DFT results

Task: estimate the DFT (r2SCAN) result for a thin film exposing the (0001) face of GaP (~13 Å thick, outermost Ga replaced by In).
Answer: electron work function 4.98 eV

Q: What does DFT (PBEsol) give for the TiCo(110) surface in Pm-3m (6.2 Å thick)?
A: The electron work function is 4.26 eV.

Q: What does DFT (PBEsol) give for the HfZr(11-20) surface in P-6m2 (4.8 Å thick)?
A: The electron work function is 3.36 eV.

Q: What does DFT (PBEsol) give for the (010) surface of CoNiGe2 in Pmc21 (17.8 Å film)?
A: The electron work function is 4.49 eV.

Q: What does DFT (PBE) give for the (11-20) surface of Nb2AlC MAX phase in P63/mmc (6.2 Å film)?
A: The electron work function is 3.56 eV.

Q: What does DFT (LDA) give for the Si2CGe(11-20) surface in R3m (6.7 Å thick)?
A: The electron work function is 4.63 eV.

Experiment gives TiN (Fm-3m) a work function of 4.7 eV.
Q: What does DFT (PBEsol) give for the TiN(001) surface (4.2 Å thick)?
A: The electron work function is 2.64 eV.

As measured, InSb (zinc blende, F-43m) has a work function of 4.77 eV.
Q: What does DFT (PBE) give for the (100) surface of InSb in Imm2 (16.8 Å film)?
A: The electron work function is 4.18 eV.

Task: estimate the DFT (r2SCAN) result for the TaNb3Ru4(010) surface in Cmmm (5.9 Å thick).
Answer: electron work function 4.47 eV

Q: What does DFT (PBE) give for the Ge3C(11-20) surface in P3m1 (9.1 Å thick)?
A: The electron work function is 4.32 eV.

Q: What does DFT (PBE) give for the ZrTiSi2(010) surface in Pmn21 (13.4 Å thick)?
A: The electron work function is 2.56 eV.

Q: What does DFT (r2SCAN) give for the (111) surface of δ-TiH2 in Fm-3m (10.2 Å film)?
A: The electron work function is 4.09 eV.